At the r2SCAN level, BaRhPdInPb(102) (space group P4/nmm, no. 129) shows a work function φ of 3.66 eV.
According to r2SCAN+rVV10, MgSiTe3(-111) (space group P-1, no. 2) has a work function φ of 4.85 eV.
At the r2SCAN level, Ca3Sc2Sn3(11-22) (space group P63/mcm, no. 193) shows a work function φ of 3.49 eV.
At the r2SCAN level, AcRh2Si2(103) (space group I4/mmm, no. 139) shows a work function φ of 3.41 eV.
According to LDA, LaOs(11-20) (space group P63/mmc, no. 194) has a work function φ of 3.24 eV.
At the r2SCAN level, La2TbAu2As4(001) (space group C2/m, no. 12) shows a work function φ of 5.33 eV.
At the r2SCAN level, MnPt(010) (space group Pnma, no. 62) shows a work function φ of 4.82 eV.
According to r2SCAN, Sc5Rh2(30-1) (space group C2/c, no. 15) has a work function φ of 3.21 eV.